With PBEsol, we obtain for amorphous Zr4Al3 (a-Zr4Al3) (quenched from the melt) (remark: a learned potential made the glass) a closest Al···Al contact of 2.48 Å, a separation of the closest Al–Zr pair of 2.66 Å and a closest Zr···Zr contact of 2.59 Å.
Calculations on the aqueous equilibrium [Zn(NH3)2(H2O)4]²⁺ + NH3 ⇌ [Zn(NH3)3(H2O)3]²⁺ + H2O with PBE0-D3(BJ)/SMD//B3LYP-D4 with no outer waters (remark: the same calculation in ωB97M-V/SMD missed its lab check; the method's mean absolute error on like measurements is 8.8 log units) yield a lg K for complex formation at 25 °C of 4.9.